Simulation summary

Calculations on triclinic Nb3MoMn8 (P1) with DFT (r2SCAN) yield a volume per atom of 14 Å3/atom.